* *CH2C → *CHC + *H over Ni(111): harmonic transition-state theory on rev-vdW-DF2 (remark: this method missed its lab check on barriers) log10(k1/s⁻¹), forward step, T = 200 °C 5.4, log10(k1/s⁻¹), forward step, T = 300 °C 6.7, log10(k1/s⁻¹), forward step, T = 400 °C 7.6, log10 of the site-normalized backward rate constant in s⁻¹ at unit coverages, 300 °C 5.5